Simulation summary

## H–I bond cleavage (HI* → H* + I*) on the O-covered (14.5 atoms/nm²) Si termination of tetragonal MoSi2(112), in-plane cell area 1.24 nm²
RPBE//rev-vdW-DF2 results
remark: the surface itself rearranges; the layer rearranges into a lower form than its reference; the layer has a lower arrangement that the search missed; may include a further rebuilding of the surface
reverse barrier height, Eb,rev, from products at infinite separation on the surface: 2.74 eV

## reaction SiF* → F* + Si* on Si-terminated tetragonal WSi2(112) precovered with 4.8 Cl per nm², in-plane cell area 1.24 nm²
rev-vdW-DF2 results
remark: this method missed its lab check on clean surfaces' barriers; the surface itself rearranges; the layer rearranges into a higher form than its reference, and a lower one may exist
reverse barrier height, Eb,rev, from products at infinite separation on the surface: 1.30 eV

## decomposition of surface-bound SiH4 to surface-bound SiH3 and H on Ru(10-15) with 8.9 coadsorbed O atoms per nm², in-plane cell area 1.35 nm²
RPBE//rev-vdW-DF2 results
remark: the layer rearranges into a higher form than its reference, and a lower one may exist; the search may have missed a lower arrangement of the layer; the saddle is mainly another motion than the bond's breaking
reverse barrier height, Eb,rev, from products at infinite separation on the surface: 0.64 eV
saddle-point energy with respect to the gaseous reactant: -0.30 eV

## CH3CH2I* dissociating to C2H5* + I* on Rh(111) at 2.5 Me-amd/nm², 1.57 nm² cell, Me-amd: N,N'-dimethylacetamidinate
RPBE//rev-vdW-DF2 results
reverse barrier height, Eb,rev, from products at infinite separation on the surface: 2.04 eV